molybdenum atom replacing aluminum at the Σ3 [1-10](112) symmetric tilt grain boundary in RhAl of CsCl type, most stable site, one solute atom per 0.87 nm² by r2SCAN -> nearest Rh neighbor distance of the Mo solute 2.56 Å, nearest Al neighbor distance of the Mo solute 2.58 Å, Bader charge of the Mo solute 0.42 e, Hirshfeld-partitioned magnetic moment of solute Mo 1.22 μB, Voronoi cell volume of the Mo solute 14.4 Å³